YNiB [P2_1/c, #14], no spin by DFT-r2SCAN → theoretical density 5.89 g/cm³, cohesive energy of the solid 5.48 eV atom⁻¹, electronic DOS g(EF) 0.429 per eV per atom
LaGa2P3 [I-4m2, #119] by r2SCAN+rVV10 → theoretical density 4.16 g/cm³, energy above the convex hull of competing phases 380 meV atom⁻¹, cohesive energy of the solid 4.06 eV atom⁻¹
BiInWSe5 [P-1] by r2SCAN+rVV10 → theoretical density 7.46 g/cm³, energy above the convex hull of competing phases 55 meV atom⁻¹, cohesive energy of the solid 3.91 eV atom⁻¹
AlTi3N5 [Pm, #6] by DFT-r2SCAN → theoretical density 3.97 g/cm³, energy above the convex hull of competing phases 87 meV atom⁻¹, cohesive energy of the solid 6.22 eV atom⁻¹, electronic DOS g(EF) 0.22 per eV per atom
BaZn2S3 [Cmc2_1, #36] by DFT-r2SCAN → theoretical density 4.10 g/cm³, energy above the convex hull of competing phases 63 meV atom⁻¹, cohesive energy of the solid 3.72 eV atom⁻¹
CmPS3 [P2_1/m, #11] by DFT-r2SCAN → theoretical density 6.00 g/cm³, energy above the convex hull of competing phases 75 meV atom⁻¹, cohesive energy of the solid 4.44 eV atom⁻¹
NiSi2O5 [Pbcm, #57] by r2SCAN+U → theoretical density 3.44 g/cm³, energy above the convex hull of competing phases 48 meV atom⁻¹
Hf4FeSi [P4/mcc, #124] by DFT-r2SCAN → theoretical density 11.97 g/cm³, energy above the convex hull of competing phases 84 meV atom⁻¹, cohesive energy of the solid 6.17 eV atom⁻¹, electronic DOS g(EF) 0.56 per eV per atom
IrTeF7 [P2_1, #4] by r2SCAN+rVV10 → theoretical density 6.05 g/cm³, energy above the convex hull of competing phases 32 meV atom⁻¹, cohesive energy of the solid 3.74 eV atom⁻¹
BaTi4Cu2 [Cmmm, #65] by DFT-r2SCAN → theoretical density 4.89 g/cm³, energy above the convex hull of competing phases 20 meV atom⁻¹, cohesive energy of the solid 4.16 eV atom⁻¹, electronic DOS g(EF) 0.51 per eV per atom
LiFeAlH6 [R3, #146] by DFT-r2SCAN → theoretical density 2.32 g/cm³, energy above the convex hull of competing phases -48 meV atom⁻¹, cohesive energy of the solid 2.89 eV atom⁻¹
BaNi3Se4 [Pc, #7] by DFT-r2SCAN → theoretical density 6.14 g/cm³, energy above the convex hull of competing phases 57 meV atom⁻¹, cohesive energy of the solid 4.06 eV atom⁻¹, electronic DOS g(EF) 0.24 per eV per atom
BiFe12O19 [Cmcm, #63] by r2SCAN+U → theoretical density 5.62 g/cm³, energy above the convex hull of competing phases 26 meV atom⁻¹
Fe2IrPd [R-3m, #166] by DFT-r2SCAN → theoretical density 12.60 g/cm³, energy above the convex hull of competing phases 101 meV atom⁻¹, cohesive energy of the solid 5.21 eV atom⁻¹, electronic DOS g(EF) 0.67 per eV per atom
Ca4HfSi4O14·5H2O [P1] by r2SCAN+rVV10 → theoretical density 3.28 g/cm³, energy above the convex hull of competing phases 46 meV atom⁻¹, cohesive energy of the solid 5.39 eV atom⁻¹
AuV3O6 [P2/m] by r2SCAN+U → theoretical density 5.79 g/cm³, energy above the convex hull of competing phases 130 meV atom⁻¹
K2CuBi [Cmcm, #63] by r2SCAN+rVV10 → theoretical density 4.39 g/cm³, energy above the convex hull of competing phases 84 meV atom⁻¹, cohesive energy of the solid 2.42 eV atom⁻¹
PON [Cmcm, #63] by DFT-r2SCAN → theoretical density 3.98 g/cm³, energy above the convex hull of competing phases 247 meV atom⁻¹, cohesive energy of the solid 4.71 eV atom⁻¹
Ti4Mo2Fe7 [R-3m, #166] by DFT-r2SCAN → theoretical density 7.29 g/cm³, energy above the convex hull of competing phases 67 meV atom⁻¹, cohesive energy of the solid 4.95 eV atom⁻¹, electronic DOS g(EF) 0.64 per eV per atom
TcMn4Os5 [P4/mmm] by DFT-PBEsol → theoretical density 16.34 g/cm³, electronic DOS g(EF) 0.97 per eV per atom
PbIr4Te3 [P6_3/mmc, #194] by DFT-r2SCAN → theoretical density 13.83 g/cm³, energy above the convex hull of competing phases 346 meV atom⁻¹, cohesive energy of the solid 4.68 eV atom⁻¹, electronic DOS g(EF) 0.52 per eV per atom
Re(NH3)2O(OH)2·2H2O [P2_1/c, #14] by r2SCAN+rVV10 → theoretical density 3.51 g/cm³, energy above the convex hull of competing phases 34 meV atom⁻¹, cohesive energy of the solid 3.85 eV atom⁻¹
Ca3Ag4Au3 [P2_1/m, #11] by DFT-r2SCAN → theoretical density 8.67 g/cm³, energy above the convex hull of competing phases 7 meV atom⁻¹, cohesive energy of the solid 3.31 eV atom⁻¹, electronic DOS g(EF) 0.35 per eV per atom
Ag3As2 [P4/mmm] by r2SCAN+rVV10 → theoretical density 8.60 g/cm³, energy above the convex hull of competing phases 145 meV atom⁻¹, cohesive energy of the solid 2.98 eV atom⁻¹, electronic DOS g(EF) 0.31 per eV per atom